Within r²SCAN, Rh$_6$CoCuGa$_8$ (I4/mmm, tetragonal) is found to have a mean density of states in a window of roughly ±0.4 eV centred on E$_F$ of 0.352 states/eV per atom, a spin polarization P close to the Fermi level of -3.59 % and a max. atomic spin moment m$_s$ of 1.123 Bohr magnetons.